DFT results

amorphous In-Ga-Zn oxide (In:Ga:Zn = 1:2:1), O atom (bonded to 3 In and 1 Ga at 1.92 to 2.28 Å), defect-free, quenched sample 1 by HSE06 on r2SCAN geometries (remark: such values missed their lab check; a learned potential made the glass) → ¹⁷O quadrupole coupling C_Q (eQV_zz/h) -2.74 MHz
amorphous InGaZnO4 quenched at 3 K/ps, O atom (bonded to 2 In and 1 Ga; to 1 In, 1 Ga and 1 Zn without the defect; 3.06 Å from the defect) at an O vacancy holding two H (charge +2; as one H on metal and a hydroxyl; the missing O was bonded to 2 In and 1 Zn; nearest metals In at 2.1 Å, Zn at 2.1 Å, In at 2.2 Å, Ga at 2.9 Å and Zn at 3.4 Å) by HSE06 on r2SCAN geometries (remark: such values missed their lab check; a learned potential made the glass) → ¹⁷O quadrupole coupling C_Q (eQV_zz/h) 5.89 MHz
amorphous In-Ga-Zn oxide (In:Ga:Zn = 2:1:1), O atom (bonded to 1 Ga and 2 Zn; to 1 Ga and 3 Zn without the defect; 3.82 Å from the defect) at interstitial H (charge +1; as a hydroxyl; nearest metals Zn at 2.4 Å, Ga at 2.5 Å, In at 2.6 Å, In at 2.7 Å and In at 2.7 Å) by r²SCAN (remark: such values missed their lab check; a learned potential made the glass) → ¹⁷O quadrupole coupling C_Q (eQV_zz/h) 3.81 MHz, asymmetry parameter η of the electric field gradient tensor 0.23
amorphous In-Ga oxide (In:Ga = 3:1), O atom (bonded to 3 In at 2.10 to 2.27 Å), defect-free, quenched sample 1 by r²SCAN (remark: such values missed their lab check; a learned potential made the glass) → ¹⁷O quadrupole coupling C_Q (eQV_zz/h) 4.91 MHz, asymmetry parameter η of the electric field gradient tensor 0.70
a-InGaO (In:Ga = 1:1), O atom (bonded to 2 In and 1 Ga at 1.80 to 2.18 Å), quenched sample no. 2, free of defects by LAK on r2SCAN geometries (remark: such values missed their lab check; a learned potential made the glass; the sign means little, as η is near 1) → ¹⁷O quadrupole coupling C_Q (eQV_zz/h) 5.31 MHz
a-InZnO (In:Zn = 2:1), O atom (bonded to 2 In and 2 Zn; 1.88 Å from the defect) at an O vacancy (charge +2; the missing O was bonded to 3 In and 1 Zn; nearest metals Zn at 1.9 Å, In at 2.1 Å, In at 2.4 Å, In at 2.9 Å and In at 3.3 Å) by HSE06 on r2SCAN geometries (remark: such values missed their lab check; a learned potential made the glass; includes a lasting rearrangement of the glass) → ¹⁷O quadrupole coupling C_Q (eQV_zz/h) 3.70 MHz
amorphous In2O3, O atom (bonded to 4 In at 2.14 to 2.25 Å), quenched sample no. 3, free of defects by r²SCAN (remark: such values missed their lab check; a learned potential made the glass) → ¹⁷O quadrupole coupling C_Q (eQV_zz/h) 1.87 MHz, asymmetry parameter η of the electric field gradient tensor 0.54
amorphous Ga2O3, O atom (bonded to 4 Ga at 1.84 to 2.15 Å), defect-free, quenched sample 1 by LAK on r2SCAN geometries (remark: such values missed their lab check; a learned potential made the glass; the sign means little, as η is near 1) → ¹⁷O quadrupole coupling C_Q (eQV_zz/h) 2.51 MHz